Computed values

At the HISS level, the (1 1 0) surface plane of MgSiO3 post-perovskite in Cmcm, No. 63 (7.7 Å slab) (remark: doubtful: it includes the strain energy of another functional's geometry) shows a surface energy of 1.79 J/m^2.
At the r²SCAN-L level, a neutral nickel monovacancy (site 1 of 4) in RhNi4CuAl6 in Amm2, No. 38 (24-site supercell, all Δμ = 0 relative to the elemental phases) (remark: doubtful: it includes the strain energy of another functional's geometry) shows a formation energy E_f of 1.20 eV.